Calculated properties

ordered ZnS₀.₂₅Te₀.₇₅ (#160) by HSE → theoretical E_gap 1.45 eV
K₂Hf₂O₅ (#12) by TPSS → theoretical E_gap 3.97 eV